First-principles data

Compound; Symmetry; Case; Functional; Remark; Magnetic moment [μB per atom]
Li4CoCuIn2; R3m; -; RPBE; -; 0.05
CdCuMnO4; #63; -; DFT (r2SCAN); -; 0.29
MnCo; #221; -; DFT (r2SCAN); -; 2.03
Fe2PdNi; #156; -; DFT (LDA); -; 1.54
Fe2IrPd; #123; -; DFT (LDA); not the ground state; 1.46
KCr4Sb12; #204; -; DFT-PBE; -; 0.65
Sr2MnFeO6; #123; -; DFT (r2SCAN); -; 0.70
PbCrO3; #221; keeping the PbVO3 lattice; optB88-vdW; -; 0.40